InBSbAs (space group P3m1) was studied in DFT (PBEsol), where its calculated band-gap energy equals 0.00 eV.
Within DFT (PBE), a sheet of WS2 (+1% uniaxial strain in its plane, at right angles to a shortest lattice vector) (remark: without LO-TO splitting) is found to have a maximum zone-center phonon frequency (no LO-TO splitting) of 426 cm⁻¹.